Computed values

YAlO3 (yttrium orthoaluminate) (R32), at 2 GPa / GGA-PBEsol / relative change in volume ΔV/V0: -1.092 %
SnPb2Se3 (P-3m1), at 2 GPa / GGA-PBE / relative change in volume ΔV/V0: -3.831 %
MgGeO2 (P4mm), at 3 GPa / rev-vdW-DF2 / relative change in volume ΔV/V0: -9.367 %
Ni2Ge (P63/mmc), at 9 GPa / GGA-PBEsol / relative change in volume ΔV/V0: -4.002 %
MoNbS3Se (P3m1), at 1.5 GPa / r2SCAN+D3(BJ) / relative change in volume ΔV/V0: -2.964 %
Ga2NP (P-3m1), at 3 GPa / rVV10 / relative change in volume ΔV/V0: -7.029 %
VGaGe2 (R3m), at 2 GPa / PBE+D3(BJ) / relative change in volume ΔV/V0: -2.169 %
SnHf2MoS8 (P3m1), at 8 GPa / PBE+D3(BJ) / relative change in volume ΔV/V0: -12.41 %
Al2YScO6 (R32), at 1.5 GPa / GGA-PBEsol / relative change in volume ΔV/V0: -0.723 %
Zn2MgO3 (P3m1), at 2 GPa / GGA-PBE / relative change in volume ΔV/V0: -1.510 %
Ta6NbC7 (R-3m), at 6 GPa / r²SCAN / relative change in volume ΔV/V0: -1.720 %
ZnCaSeTe (R3m), at 6 GPa / GGA-PBEsol / relative change in volume ΔV/V0: -8.789 %
MgGeO3 (magnesium metagermanate) (I4/mcm), at 10 GPa / GGA-PBE / relative change in volume ΔV/V0: -4.833 %
CrN (chromium mononitride) (I4/mmm), at 5 GPa / GGA-PBEsol / relative change in volume ΔV/V0: -1.763 %
ScNbO4 (scandium niobate) (P-4m2), at 10 GPa / GGA-PBEsol / relative change in volume ΔV/V0: -4.671 %
ordered Mg0.5Zn0.5Sn0.5Ge0.5O3 (R3), at 6 GPa / GGA-PBEsol / relative change in volume ΔV/V0: -3.415 %
NbLiNCl (P-6m2), at 6 GPa / GGA-PBEsol / relative change in volume ΔV/V0: -7.335 %
Co3RhFe4 (P4/mmm), at 6 GPa / GGA-PBEsol / relative change in volume ΔV/V0: -2.553 %
Sn2NiFe (P6/mmm), at 12 GPa / GGA-PBEsol / relative change in volume ΔV/V0: -7.634 %
W2MoN3 (I4/mmm), at 4 GPa / r²SCAN / relative change in volume ΔV/V0: -1.090 %
YKS2 (R-3m), at 1 GPa / GGA-PBE / relative change in volume ΔV/V0: -2.161 %
Zn4PbSe5 (I4/mmm), at 2 GPa / GGA-PBEsol / relative change in volume ΔV/V0: -2.689 %
ZrAl2PbO6 (P4/mmm), at 16 GPa / GGA-PBEsol / relative change in volume ΔV/V0: -6.422 %
GeZn2PSb (P4mm), at 6 GPa / GGA-PBE / relative change in volume ΔV/V0: -9.989 %